Calculated properties

- AlLiGeSiN4 in No. 7: G0W0 with spin-orbit coupling computed E_gap 5.7 eV
- Zr3GaBa16O24 in No. 1: r2SCAN0 computed E_gap 2.9 eV
- Zn6Hf6N in No. 227: r2SCAN computed E_gap 0.0 eV
- Nb6Sc5MgO24 in No. 1: HSE06 computed E_gap 4.8 eV
- AuAgRaGeS4 in No. 4: r2SCAN computed E_gap 1.5 eV
- Y2Ge3S3Br3 in P-31m: HSE06 computed E_gap 0.9 eV
- Al2Ga2CuLi3Ge8N16 in No. 1: r2SCAN computed E_gap 1.5 eV
- Na4Li3Ba8AgTe8F8 in P-42m: DD-r2SCANH with spin-orbit coupling computed E_gap 3.9 eV